{"compound": "OH adsorbed on Rh(211) already carrying 9.4 CO adsorbates per square nanometre", "system": "supercell area of 1.07 nm²", "method": "rev-vdW-DF2", "shortest bond from adsorbate O to surface Rh [Å]": 2.04, "O-H bond length within the adsorbate [Å]": 0.98}
{"compound": "HfO2", "space_group": "Pca21, #29", "system": "(Ta_{Hf} + Sr_{Hf}) complex, charge 0, spin 1/2, about C1 symmetry, nucleus: Hf with 7 O at 2.03 to 2.27 Å, 4.0 Å from the atom with the most spin", "method": "DD-PBE0 on HSE06 geometries", "remark": "this charge is never the stable one; the electron may be partly the host's own; the isotropic part lacks core polarization", "isotropic ¹⁷⁷Hf hyperfine coupling a [MHz]": 16.1, "axial ¹⁷⁷Hf hyperfine coupling b (A∥ = a + 2b) [MHz]": 4.77}